Calculated properties

At the r2SCAN level, an O atom (bonded to 2 Ga and 1 Zn; 3.47 Å from the defect) at interstitial H (charge +1; as a hydroxyl; nearest metals In at 2.7 Å, In at 2.8 Å, In at 3.0 Å, Ga at 3.2 Å and Ga at 3.3 Å) in low-density a-InGaZnO4 (ρ = 5.53 g/cm³) (remark: such values missed their lab check; a learned potential made the glass; includes a lasting rearrangement of the glass) shows a ¹⁷O NMR quadrupolar coupling parameter C_Q of 5.56 MHz and an electric field gradient asymmetry parameter of 0.47.

At the r2SCAN level, a N substitutional on O neighboring a Si substitutional on Y in bixbyite Y2O3 (charge 0, on the Y site with 6 O at 2.25 to 2.33 Å, atom: O with 1 Si at 1.73 Å and 3 Y at 2.43 to 2.47 Å, 1.7 Å from the defect) shows a ground-state partial charge on oxygen from Bader analysis of -1.59 e and a Δq_Bader(O) relative to the pristine bulk of -0.12 e.

At the HSE06-D3(BJ) on r²SCAN+rVV10 geometries level, ZrSSe on ZrSe2 with the Se plane at the interface (Se-Zr-S upward), midway between AbC AcB and AbC BaC stacking (stacking written from the bottom layer up, anion sites capitalized, lattice mismatch fully accommodated by strain) (remark: not checked against measurements; sensitive to the layer spacing, which this method didn't relax) shows a stacking energy ΔE_stack relative to the AbC AcB registry of 23.14 meV per unit cell.

According to HSE06, V_N defect in the interface region of Al2SiO5 on GaN(0001) (4.1 Å into GaN from interface 1, Ga-face GaN (0001) / Al2SiO5, 4-fold Ga coordination) (remark: one site in one model; this method missed its lab check) has an isotropic Ga-69 hyperfine coupling constant of the atom with the largest spin density, charge state +2 of 117.6 MHz.

According to PBEsol + Kubo-Greenwood, Cl randomly substituted for Al in TiAl (P4/mmm, #123) (Al-site fraction 12%, overall site fraction 5.9/100, no phonons, direction-averaged) (remark: many defects may have changed form on relaxing) has a ρ0 of 70.3 micro-ohm cm and a ratio of residual resistivity ρ0 to defect content of 12 μΩ cm per % of sites.

At the HSE06-D3(BJ) on r²SCAN+rVV10 geometries level, one S atom on free-standing graphene with a six-atom hole (one ring) whose 6 rim atoms are replaced by O (remark: barely checked against measurements) shows an energy of the deepest site relative to adsorption on the pristine sheet of -1.31 eV.

According to ωB97M-V/SMD//B3LYP-D4 with no outer waters, the dication [VO(NH2OH)(H2O)4]²⁺ in water (distorted octahedral, doublet, ligand bound by 1 O on N, protonated at amine N; ligand, in any protonation state: hydroxylamine) has a highest occupied molecular orbital (HOMO) energy of -10.491 eV, a lowest virtual orbital energy εL (possibly a diffuse state) of 0.004 eV, a continuum solvation energy of -925.8 kJ/mol and a dipole moment μ about the centre of mass of 9.28 D.

According to r²SCAN on HSE06 geometries, Pt on C's site in C (Fd-3m) (charge +1, spin 1/2, about C3v symmetry, nucleus: C with 4 C at 1.52 to 1.55 Å, 5.45 Å from the atom with the most spin, mean of 3 alike) has a Voronoi spin population of the atom of 0.011 electrons.

According to PBEsol on rescaled r²SCAN geometries, ScAl (Pm-3m) (remark: not checked against measurements) has a bulk ballistic G/A along [110] (T = 300 K) of 0.381 ×10¹⁵ S/m².

At the rev-vdW-DF2 level, an ordered monolayer of the carboxylic acid C7H5F9O2 (R-COOH → RCOO* + ½ H2, R = 1H,1H,2H,2H-perfluorohexyl) on clean aluminum (111) surface (coverage 2.9 molecules nm⁻², 1 per surface cell) (remark: not checked against measurements; a thicker slab binds a little more weakly) shows a reaction energy per molecule relative to the uncoated surface and gas-phase molecules (negative = favorable) of -2.19 eV and an area-normalized reaction energy with respect to the uncoated substrate and the vapor (negative values favorable) of -6.3 eV/nm².

At the HSE06 level, an O vacancy with added N near the interface of monoclinic HfO2(001) on amorphous SiO2 (within monoclinic HfO2, 5.9 Å away from interface no. 1) (remark: one site in one model; a nearby site is lower; a lower state of another sort isn't counted; not checked against measurements) shows a binding energy (positive if bound) relative to a free N atom (Fermi level at the VBM of monoclinic HfO2) of 4.63 eV.

According to LAK on r²SCAN geometries, a Ga atom (bonded to 5 O; 2.47 Å from the defect) at interstitial H (charge -1; as a hydroxyl; nearest metals Ga at 2.4 Å, Ga at 2.5 Å, Ga at 2.5 Å, Ga at 2.7 Å and Ga at 2.8 Å) in amorphous InGaO_x (In/Ga = 1/5) (remark: such values missed their lab check; a learned potential made the glass; metals trap two of the electrons, and in HSE06 such forms are almost never as stable as charge +1) has a ⁷¹Ga quadrupole coupling C_Q (eQV_zz/h) of 10.3 MHz.

At the BEEF-vdW on rev-vdW-DF2 geometries level, an ordered monolayer of the phosphonic acid C10H6F17O3P (R-PO(OH)2 → RPO3H* + ½ H2, R = 1H,1H,2H,2H-perfluorodecyl) on clean nickel (111) surface (coverage 2.4 molecules nm⁻², 1 per surface cell) (remark: not checked against measurements; uncertain by about 0.2 μB) shows a coating-induced spin moment change of the ferromagnetic slab of 0.2 μB per molecule.

At the G0W0@ωB97X-D3(BJ)//ωB97X-D3(BJ) level, gaseous SnCpMe3 (name: (cyclopentadienyl)trimethyltin) (remark: not checked against measurements) shows a binding energy of occupied level 14, counted from the highest, with levels of like energy grouped of 22.2 eV, a binding energy of occupied level 15, counted from the highest, with levels of like energy grouped of 22.4 eV and a binding energy of occupied level 16, counted from the highest, with levels of like energy grouped of 26.2 eV.

At the HSE06 level, a Ca substitutional on La in hexagonal La2O3 (P-3m1, No. 164) (Δμi = 0 for all elements, relative to the elemental phases) (remark: a hybrid suits this metal reservoir poorly; not checked against measurements) shows a defect formation energy at mid-gap of 2.14 eV, a lowest-formation-energy charge state at midgap of -1 e, a formation energy at the VBM for charge state +1 of 2.45 eV and a formation energy at the VBM for charge state -1 of 4.76 eV.

At the HSE06 level, an Ag substitutional on Mg in B1 MgO (charge +2, spin 1/2, about D4h symmetry, nucleus: Mg with 6 O at 2.04 to 2.11 Å, 4.28 Å from the atom with the most spin, mean of 2 alike) shows a CQ(²⁵Mg) of 0.49 MHz, a Voronoi spin population of the atom of 0.008 electrons, a p-projected spin magnetization within the atom's PAW sphere of 0.002 electrons and an atomic d spin population ρd (PAW sphere) of 0.002 electrons.

At the r²SCAN on HSE06 geometries level, a Ni substitutional on Si in zinc-blende Si0.5Ge0.5 (F-43m, No. 216) (an ordered alloy, charge -1, spin 1/2, about Cs symmetry, nucleus: Si with 4 Ge at 2.40 to 2.43 Å, 3.96 Å from the atom with the most spin, mean of 2 alike) (remark: not the lowest state that a search found; not HSE06's ground state) shows a Voronoi spin population of the atom of -0.005 electrons.

At the rev-vdW-DF2 level, an ordered monolayer of the phosphonic acid C8H19O3P (R-PO(OH)2 → RPO3H* + ½ H2, R = octyl) on pristine NiAl(110) (remark: not checked against measurements; a small difference, which magnifies errors) shows a differential reaction energy per molecule from 3.46 to 4.33 molecules/nm² (negative = favorable) of -3.4 eV.

According to r²SCAN+rVV10, a 3-atom bismuth cluster supported on clean CoSi2(111) with Si-Co-Si trilayer termination (most stable three-dimensional or standing geometry) has a min. d(Bi–Bi), intracluster of 2.98 Å, a shortest adsorbate–Si(surface) distance of 2.66 Å, a cluster charge by Bader (QTAIM) partitioning of 0.44 e, a μ_spin(cluster), Hirshfeld of 0.7 μ_B and an adhesion energy relative to the free cluster frozen in its supported geometry (positive = bound) of 5.17 eV.

At the DD-PBE0 on HSE06 geometries level, In on Sn's site next to N on O's site in rutile SnO2 (P42/mnm) (charge +3, spin 1/2, about C1 symmetry, nucleus: N with 2 O at 1.34 to 1.36 Å and 1 In at 2.29 Å, part of the defect and with the most spin) shows an isotropic hyperfine parameter A_iso of ¹⁴N of 40.1 MHz, an axial part b of the ¹⁴N hyperfine interaction (A∥ = a_iso + 2b) of 37.3 MHz, a CQ(¹⁴N) of 4.91 MHz and a Voronoi spin population of the atom of 0.601 electrons.

At the r²SCAN with HSE06 band edges level, an Au interstitial in zinc-blende AlP (F-43m, No. 216) (Δμi = 0 for all elements, relative to the elemental phases) (remark: a lower state may be missing; not checked against measurements) shows a defect formation energy at mid-gap of 2.33 eV and a lowest-formation-energy charge state at midgap of 1 e.

At the r²SCAN+rVV10 level, the etch step *TaCl + *Cl → TaCl2(g) (the Ta is an adatom, and takes Cl from the terrace) on Ta(110) at a terrace loading of 0.8 Cl/nm² (lateral cell area of 1.23 nm²) (remark: not checked against measurements; a higher saddle may lie on the way) shows an Ea of 0.32 eV.

At the PBEsol on r²SCAN geometries level, solute Y atoms in cubic Ir (Fm-3m, No. 225) (remark: the same calculation in r2SCAN missed its lab check on differences between solutes) shows an activation energy for vacancy-mediated diffusion at equilibrium, referenced to the most stable site of 4.08 eV.

According to HISS + one-dimensional multiphonon theory with HSE06 coupling, W on Hf's site next to interstitial H in HfZrO4 (Pc) (net spin 2 μB at charge -1 and 1 μB at charge -2, in a metastable form at charge -1) (remark: such values missed their lab check badly, and real capture can be far faster) has a σn (direct multiphonon, 300 K, q = -1) of 2.9e-16 cm².